| compound | symmetry | case | functional | result |
|---|---|---|---|---|
| defect chalcopyrite HgIn2Te4 | I-4 | - | phonons at Γ and the response to a field (r²SCAN+rVV10) | relative permittivity εr (static, AMSET input) 13.9; effective PO phonon energy ħω_PO 15 meV |
| YNb2Al4 | I4/mmm | (103) surface | r2SCAN meta-GGA | electron work function 3.71 eV |